Computed values

formula	space group	case	theory	remark	result	measured
CoFe$_{9}$Mn$_{3}$	P1, #1	-	r²SCAN	-	average energy of a set of vacancies 1.57 eV	-
NaCdBi	Pnma	-	PBEsol	-	formation energy per atom -0.2 eV per atom	-
BeHg$_{2}$Te$_{3}$	Cmc2$_{1}$, #36	Cu$_{Hg}$ defect	a hydrogen-like model (on r2SCAN+rVV10's band mass)	a hydrogen-like estimate	acceptor CTL w.r.t. VBM 0.02 eV; energy separation between the deepest defect level and the nearest band edge 0.02 eV	-
Al$_{2}$S$_{3}$	Cc, #9	-	r2SCAN+rVV10	-	formation energy per atom -1.2 eV per atom	Al2S3 (P61): formation enthalpy = -724 kJ/mol (single crystal, 298 K)
BaZrTe3	Pnma	temperature: 300	a constant relaxation time in r2SCAN with spin-orbit coupling	-	thermopower of the undoped material at 300 K -21 μV K⁻¹	-
OsSi$_{2}$Th$_{2}$	C2/m, #12	-	r2SCAN+rVV10	-	shear elastic modulus 56 GPa; Young's modulus of elasticity 144 GPa	-
Bi$_{2}$RhSr	Immm, #71	-	r²SCAN	-	theoretical density 9.17 g/cc; formation energy ΔE$_{cp}$ relative to the most competing phases 37 meV atom⁻¹; energy of cohesion 3.52 eV per atom; DOS(E$_{F}$) 0.50 per eV per atom	-
AgGaMg$_{2}$Te$_{4}$	I-42m, #121	-	an optimally tuned hybrid (PBE-based)	-	tuned short-range exact-exchange mixing parameter 37.0 %; spread of the WF selected for tuning 3.10 Å²	-
scheelite-type MoO$_{4}$Sr	-	ion: Cu, by: interstitial, directions: 1	a search for hops corrected in HSE06 (with a learned potential, which alone relaxed some or all structures)	-	E$_{m}$ (Cu_i, lowest-barrier path, HSE06) 0.959 eV	-
GeSc$_{2}$Te$_{4}$	C2/m, #12	-	r²SCAN	-	cell volume per atom 30 Å^3/atom	-
Al$_{5}$Co$_{6}$Mn(112) surface	Cmmm, #65	-	r²SCAN	-	surface formation energy 2.6 J/m^2	-
CuKS$_{3}$Zr	Cmcm, #63	-	r2SCAN+rVV10	-	B$_{0}$ 47 GPa	-
Ca$_{16}$Ge$_{15}$O$_{48}$Zr	P-1, #2	-	r2SCANh	-	total magnetic moment per atom 0.0 μ_B/atom	-
AgTaF6	Fm-3m	-	G₀W₀@r2SCAN	-	calculated G₀W₀ quasiparticle band gap 7.53 eV	-
C$_{2}$FLa$_{2}$	C2/c, #15	-	r²SCAN	-	formation energy per atom -1.5 eV per atom	-
Si$_{3}$Th$_{2}$(0001) surface	P6/mmm, #191	-	r²SCAN	-	molecular H$_{2}$ adsorption energy (DFT, r2SCAN) -0.06 eV	-
cubic O$_{2}$Sn(201) surface	Pa-3, #205	-	r²SCAN	-	surface formation energy 1.5 J/m^2	-
Sc2MgN	P63/mmc	(10-12) surface	LDA	-	surface formation energy 1.4 J/m^2	-
Ge$_{2}$O$_{5}$Rb$_{2}$	C2/c, #15	-	HSE06	-	formation energy per atom -1.8 eV per atom	-
tetragonal Nb$_{3}$Si(110) surface	-	-	r²SCAN	-	vacuum work function 3.7 eV	-
Li2FePd3	Cmmm	-	r²SCAN	-	site magnetic moment (max.) 3.48 μ_B; net magnetization 0.58 T; magnitude of the spin polarization at the Fermi level 43 %; energy change from FM to the most stable non-FM ordering 23 meV per magnetic atom	-
CoHf$_{2}$Si$_{2}$(11-2) surface	C2/m, #12	-	r²SCAN	-	surface formation energy 2.3 J/m^2	-
B$_{2}$CoMo$_{2}$(011) surface	Immm, #71	treated as non-magnetic	r²SCAN	-	surface formation energy 3.8 J/m^2	-
C$_{5}$N$_{3}$Ti$_{16}$(10-14) surface	R-3m, #166	-	the study of adsorption in HSE06+D4 (starting from r2SCAN's structures)	on one of two sides that nearly tie	N* adsorption energy ΔE$_{ads}$ (hybrid DFT, HSE06+D4) -4.30 eV	-